| Formula | System | Method | Remark | Result |
|---|---|---|---|---|
| ZB GaAs | As vacancy paired with a Ga antisite on the As site, charge +2, spin 1/2, about Cs symmetry | HSE06 | probably depends on the cell's size | net spin on all the As atoms 0.41 electrons; net spin on all the Ga atoms 0.59 electrons |
| α-GaN | substitutional Mn on the Ga site paired with substitutional As on the N site, charge -1, spin 5/2, about C3v symmetry | r2SCAN on HSE06 geometries | - | net spin on all the As atoms 0.06 electrons; net spin on all the Ga atoms 0.18 electrons; net spin on all the Mn atoms 4.35 electrons; net spin on all the N atoms 0.41 electrons |